Computed values

compound & case & functional & remark & C–H separation at charge state 0 [Å] & harmonic C-H stretch wavenumber, charge state 0 [cm⁻¹] & anharmonic ν(C-H), q = 0 [cm⁻¹] & harmonic C-D stretch wavenumber at charge state 0 [cm⁻¹] & ν$_{anh}$(C-D), charge 0 [cm⁻¹] \\
\hline
C on Si's site with added H near the interface of SiO2 on Si0.75Ge0.25(001) strained to Si & depth in Si$_{0.75}$Ge$_{0.25}$ = 3.5 Å, relative to interface 1 & r2SCAN & one site in one model; this method missed its lab check & 1.116 & 2612 & 2260 & 1917 & 1739 \\